Calculated properties

monoclinic Al2CuTe3I (Cm); HSE06+D3; calculated minimum direct energy gap 2.02 eV; density 5.08 g/cm3; energy relative to competing phases 27 meV atom⁻¹
Cd displaced from its lattice site in GaSb at −2.5% strain; PBEsol Born-Oppenheimer dynamics with relativistic knock-on kinematics; minimum electron energy for atomic displacement 242 keV
hexagonal AlScCO (P6_3mc), gap: HSE06, wavelength: 589, thickness: 500; r²SCAN+rVV10 with independent particles and HSE06's gap, at 589 nm; refractive index at 589 nm (for photon energies below the direct gap) 2.72; double refraction at 589 nm (if that is longer than the direct-gap wavelength) 0.295
orthorhombic NiTbGe (Pnma); r²SCAN; E_form -0.84 eV atom⁻¹
(100) tetragonal HgPt surface (P4/mmm); GGA-PBE; γ_surf 0.71 J/m²
ScInS2 (P63/mmc), (0001) surface; r²SCAN+rVV10; γ_surf 0.23 J/m²
orthorhombic HfPbS3 (Pnma); r²SCAN, with faces that a learned potential relaxed and DFT didn't; E_form of a 5 nm particle from MLFF-relaxed slabs not re-relaxed in DFT -1.277 eV atom⁻¹
MoS2:Nb ([Nb] = 10^20.67 cm⁻³, growth temperature 1100 °C, anion share 0.85); HSE06 defect energies with mass action; common logarithm of the number of holes per cubic centimeter 20.67; dopant chemical potential relative to saturation -0.00282 eV
orthorhombic ReMo2Si6 (Immm); r²SCAN; volume per atom 13.2 Å3/atom
BP, doped with 10^18 cm⁻³ C, grown at 1400 °C with anion share 0; VASP (PBEsol); common logarithm of the number of holes per cubic centimeter 17.86; common logarithm of the compensating charge per cubic centimetre 16.11; dopant chemical potential relative to saturation -0.344 eV
tetragonal Al2SrS4 (P4/nbm); r²SCAN; volume per atom 23.6 Å3/atom
(201) L13 CuPt3 surface; r²SCAN; work function 5.51 eV
tetragonal CrGeTe2 (P4/mmm); r²SCAN+rVV10; volume per atom 24.5 Å3/atom
orthorhombic ordered K0.5Na0.5CaH3 (Pmc2_1); r²SCAN; volume per atom 16.2 Å3/atom
HoCoSn (Pnma); r²SCAN; volume per atom 20.6 Å3/atom
tetragonal La2O2Te (I4/mmm); HSE06; calculated bandgap energy 2.78 eV
fluorite-type Ga2Pt (Fm-3m); r²SCAN; E_form -0.63 eV atom⁻¹
hexagonal Rh3LaB2 (P6/mmm); GGA-PBE; density 9.41 g/cm3; energy relative to competing phases 14 meV atom⁻¹; energy of cohesion 6.32 eV atom⁻¹; DOS(EF) 0.52 per eV per atom
cubic K2SiH6 (Fm-3m); r²SCAN; net spin moment 0.00 μB/atom
BAs:Be ([Be] = 10^18.75 cm⁻³, growth temperature 900 °C, anion share 1); our DFT code (r²SCAN) (remark: an upper limit); common logarithm of the compensating charge per cubic centimetre 12
Ba2Pd2In (Immm), (121) surface; r²SCAN; γ_surf 0.58 J/m²
(111) cubic Rh2Ac surface (Fd-3m); r²SCAN; work function 2.71 eV
CuKrAt (P4/nmm); r²SCAN+D4; volume per atom 35.5 Å3/atom
rhombohedral YNaS2 (R-3m); r²SCAN, for its lowest face; E_surf 0.52 J/m²; surface IP 5.40 eV